First-principles data

TASK predicts that C on O's site near the interface of amorphous SiO2 on amorphous InGaZnO4 (model 2) (1.7 Å into the amorphous SiO2 from interface 1) (remark: one site in one model; includes a wider rearrangement of the stack; an unsure charge correction; the same calculation in HSE06 missed its lab check) has a transition level above valence band of amorphous InGaZnO4 (+4/+1) of 1.05 eV.

DFT-HSE06 gives a Ga vacancy near the interface of amorphous Al2O3 on amorphous InGaZnO4 (2.2 Å from interface 1 on the amorphous InGaZnO4 side) (remark: one site in one model; the glass itself may hold the carrier; includes a wider rearrangement of the stack; an unsure charge correction; this method missed its lab check) a transition level above valence band of amorphous InGaZnO4 (+1/-1) of 1.67 eV and a transition level above valence band of amorphous InGaZnO4 (0/-1) of 1.69 eV.